MnC2N2S2 (C2/m), spin-parallel state; rev-vdW-DF2; magnetic moment 0.71 μ_B/atom
Hf3AlC (Cmcm); GGA-PBEsol; volume per atom 17.0 Å³ per atom
hcp scandium (P63/mmc); HSE; density of states N(E) averaged over approximately EF ± 0.4 eV 1.322 states/eV per atom
Hf2InO (P63/mmc); HSE (remark: doubtful: it includes the strain energy of another functional's geometry); formation energy -1.27 eV atom⁻¹
Fe9Co2Ni (P4/mmm); EAM (force field); GH 71.28 GPa; aggregate Young's modulus Y (VRH) 188.1 GPa; C11 306.4 GPa; C12 65.76 GPa; C13 150.8 GPa; C33 212.1 GPa
HgZn3S4 (P3m1); HSE; calculated band-gap energy 1.88 eV
AgCdSbS4 (C2), C2 ordering; r²SCAN; mass density 4.346 g cm⁻³; average nearest-neighbor distance ⟨dNN⟩ 2.405 angstrom; lattice parameter a 9.603 angstrom; cell parameter along the b axis 8.661 angstrom; cell parameter along the c axis 13.53 angstrom; conventional unit-cell parameter β 106.7 degrees
AuPd2In2 (I4mm), keeping the AuCu2In2 lattice; GGA-PBEsol; density of states N(E) averaged over approximately EF ± 0.2 eV 0.419 states/eV per atom
CaRhIn (Pnma); r²SCAN; formation energy -0.61 eV atom⁻¹
PbTiAs2O8 (C2/m); r²SCAN; volume per atom 14.0 Å³ per atom
Li2SiTe3 (Imm2); HSE; calculated band-gap energy 0.85 eV
Tl3SeO4F (I4/mcm); SevenNet-0 (machine-learned potential); frequency of the lowest Γ-point optical mode (negative values denote imaginary frequencies) -61.41 cm-1